Calculated properties

HISS gives orthorhombic Na$_{4}$Au$_{2}$PAs (space group Amm2) (remark: doubtful) an electron effective mass m* of 0.19 m0.
PBEsol gives tetragonal RuNiCuAl$_{3}$ (space group P4mm) a ΔE$_{f}$ of -0.55 eV/atom.